Calculated properties

| compound | system | functional | remark | surface stress along the 5.90 Å cell edge (tensile positive) [N/m] | surface stress ⊥ 5.90 Å cell edge (+ tensile, − compressive) [N/m] | absolute shear surface stress along the 5.90 Å lattice vector [N/m] |
|---|---|---|---|---|---|---|
| 6-cation-layer rutile (P42/mnm) TiO₂(100) slab in vacuum | 2×2 lateral cell, per face 1 × 3 O taken out and 1 × 2 N put in their place, per 54 Å² cell | r2SCAN+rVV10 | not checked against measurements | -0.11 | -1.66 | 0.10 |